formula; symmetry; case; experiment; theory; remark; result
tetragonal SrLaNiO4; I4mm, no. 107; substitutional Sn on the Ni site (SnNi), 1 in 5; -; DFT (r2SCAN); -; "near-Fermi-level density of states (DOS, window half-width ≈ 0.4 eV) 0.097 states/eV per atom; spin polarization near E_F 93.50 %; net μ_spin per cell 5 Bohr magnetons; maximum site-projected spin moment 1.149 Bohr magnetons"
trigonal SiC (silicon carbide); P3m1, no. 156; substitutional Li on the Si site (LiSi) (site 5 of 5), 1 in 35; undoped SiC (6H, P63mc): band gap 3.03 eV; HISS; doubtful; calculated max. energy gap near E_F 1.315 eV
Ir2CoNi; I-4m2; -; -; DFT (PBEsol); -; incompressibility 327 GPa
ZrTiGe4; F222; -; -; DFT (PBEsol); -; average volume per atom 16.6 A^3/atom
rhombohedral VTe2 (vanadium ditelluride); R3m, no. 160; two-dimensional (2D) nanosheet, 3 layers; -; DFT (LDA); -; magnetic moment 0.27 Bohr magnetons per atom
K2HgSeTe; P21/m; (010) surface, 9.1 Å film; -; DFT (PBEsol); -; E_vac − E_CBM 2.88 eV
TiNi6Ga; P4/mmm; -; -; DFT (r2SCAN); -; "a 3.571 Å; unit-cell edge length c 7.027 Å; density ρ 8.707 g/cm3; mean nearest-neighbour distance 2.499 Å; Ga–neighbour distance averaged over the 12 closest atoms 2.504 Å"
hexagonal BaMgAu; P-62m, no. 189; (10-10) face, 7.0 Å film; -; rMS-RPBEl; -; near-Fermi-level density of states (DOS, window half-width ≈ 0.2 eV) 0.700 states/eV per atom
orthorhombic MgAgLa4HgSn; Pmmm, no. 47; -; -; DFT (PBEsol); -; "near-Fermi-level density of states (DOS, window half-width ≈ 0.4 eV) 0.986 states/eV per atom; isotropic shear modulus μ (Hill approximation) 18.31 GPa; modulus of elasticity (Hill average) 48.87 GPa; maximum zone-centre phonon frequency ω_max of the modelled cell 199.2 cm^-1; Poisson's ratio (Hill) 0.335; polycrystalline longitudinal sound velocity 3.165 km s⁻¹"
triclinic NaNiAsO4; P-1, no. 2; neutral O monovacancy (VO) (3-fold site), 42-atom cell; -; r2SCAN+rVV10; -; "calculated max. energy gap near E_F 1.877 eV; calculated highest occupied to lowest unoccupied eigenvalue gap 1.877 eV"
monoclinic TaNb2W8; C2/m, no. 12; (110) face, 9.3 Å film; -; hybrid DFT (HSE06); -; near-Fermi-level density of states (DOS, window half-width ≈ 0.2 eV) 0.613 states/eV per atom
tetragonal Sr2MgAl7; P-4m2, no. 115; substitutional Ge on the Al site (GeAl) (site 3 of 5), 1 in 28; -; MS-PBEl; doubtful: it includes the strain energy of another functional's geometry; energy of substitution -0.03 eV
rhombohedral Y2PtAl6Ge4; R-3m, no. 166; neutral antisite Pt on the Ge sublattice (PtGe) (7-fold site), 52-atom cell; -; DFT (r2SCAN); -; "average outward displacement of the defect's nearest neighbors -0.092 Å; max. displacement of host atoms 0.119 Å"
Sc3Te4; C2/m; (110) surface, 11.6 Å film; -; DFT (PBEsol); -; calculated electronic band gap 0.00 eV
tetragonal Ag4SnSe5; I4/m, no. 87; -; -; optPBE-vdW; -; near-Fermi-level density of states (DOS, window half-width ≈ 0.4 eV) 0.452 states/eV per atom
InGa7Te2Se6; P1; -; -; GW (G₀W₀@PBE); -; "calculated max. energy gap near E_F 0.927 eV; calculated highest occupied to lowest unoccupied eigenvalue gap 0.927 eV"